- O vacancy holding one H in amorphous In-Hf oxide (In:Hf = 5:1), charge: 0, H–In bonds: 1.88 Å and 1.98 Å, nearest O to H: 2.45 Å: DFT (r2SCAN) (remark: a learned potential made the glass) Q<sub>B</sub>(H) -0.48 e
- one H substituting for O in amorphous In-Sn-Zn oxide (In:Sn:Zn = 1:1:1), charge: 0, H–In bonds: 1.83 Å and 2.05 Å, nearest O to H: 2.67 Å: DFT (r2SCAN) (remark: a learned potential made the glass) Q<sub>B</sub>(H) -0.42 e